Simulation summary

gaseous CH3CH(CH3)OH (10 Pa in 100 Pa of N2) was studied in unimolecular rate theory on CCSD(T)//PBE0-D3(BJ) (remark: the same calculation in ωB97M-V missed its lab check on main-group rates), where its log10 of the total one-step unimolecular decomposition rate in s⁻¹ (100 °C) equals -25.1, its log10 of the total one-step unimolecular decomposition rate in s⁻¹ (200 °C) equals -16.9, its log10 of the total one-step unimolecular decomposition rate in s⁻¹ (300 °C) equals -11.6, its log10 of the total one-step unimolecular decomposition rate in s⁻¹ (400 °C) equals -7.8 and its temperature at which the total one-step unimolecular decomposition rate reaches 0.01 s⁻¹ equals 615 °C.
gaseous SiBr3CH3 (at 10 Pa with 100 Pa N₂ as the bath gas) was studied in unimolecular rate theory on ωB97M(2)//PBE0-D3(BJ) (remark: the same calculation in ωB97M-V missed its lab check on main-group rates), where its log10 of the total one-step unimolecular decomposition rate in s⁻¹ (100 °C) equals -32.8, its log10 of the total one-step unimolecular decomposition rate in s⁻¹ (200 °C) equals -22.8, its log10 of the total one-step unimolecular decomposition rate in s⁻¹ (300 °C) equals -16.1, its log10 of the total one-step unimolecular decomposition rate in s⁻¹ (400 °C) equals -11.2 and its temperature at which the total one-step unimolecular decomposition rate reaches 0.01 s⁻¹ equals 730 °C.
gaseous BH2Br (10 Pa in 100 Pa of N2) was studied in unimolecular rate theory on PBE0-D3(BJ) (remark: the same calculation in ωB97M-V missed its lab check on main-group rates), where its log10 of the total one-step unimolecular decomposition rate in s⁻¹ (100 °C) equals -40.1, its log10 of the total one-step unimolecular decomposition rate in s⁻¹ (200 °C) equals -29.3, its log10 of the total one-step unimolecular decomposition rate in s⁻¹ (300 °C) equals -22.2 and its log10 of the total one-step unimolecular decomposition rate in s⁻¹ (400 °C) equals -17.3.
Within unimolecular rate theory on CCSD(T)//PBE0-D3(BJ), gaseous AlH3 (at 10 Pa with 100 Pa N₂ as the bath gas) (remark: the same calculation in ωB97M-V missed its lab check on main-group rates) is found to have a log10 of the total one-step unimolecular decomposition rate in s⁻¹ (100 °C) of -26.2, a log10 of the total one-step unimolecular decomposition rate in s⁻¹ (200 °C) of -18.4, a log10 of the total one-step unimolecular decomposition rate in s⁻¹ (300 °C) of -13.3 and a log10 of the total one-step unimolecular decomposition rate in s⁻¹ (400 °C) of -9.7.